Simulation summary

RPBE predicts that the (0001) surface of rhombohedral Y2AuZn16 (R3m) has a DFT-RPBE adsorption energy Ead of molecularly adsorbed CO of -0.65 eV.
RPBE predicts that the (110) surface of Mn2VGe (Fm-3m) has a DFT-RPBE adsorption energy Ead of molecularly adsorbed CO of -1.70 eV.
RPBE predicts that the (100) surface of antiperovskite Sr3PbO (Pm-3m) has a DFT-RPBE adsorption energy Ead of molecularly adsorbed CO of -0.80 eV.
RPBE predicts that the (110) surface of Fe3Co4 (I4/mmm) has a DFT-RPBE adsorption energy Ead of molecularly adsorbed CO of -1.27 eV.
RPBE gives the (0001) surface of Hf4BN2 (R-3m) a DFT-RPBE adsorption energy Ead of molecularly adsorbed CO of -2.81 eV.
RPBE predicts that the (131) surface of orthorhombic Ti2ZnGa3 (Cmmm) has a DFT-RPBE adsorption energy Ead of molecularly adsorbed CO of -1.48 eV.
RPBE predicts that the (10-17) surface of rhombohedral Hf2Nb2C3 (R-3m) has a DFT-RPBE adsorption energy Ead of molecularly adsorbed CO of -1.98 eV.
RPBE predicts that the (01-15) surface of Li2CuGa2 (R-3m) has a DFT-RPBE adsorption energy Ead of molecularly adsorbed CO of -0.32 eV.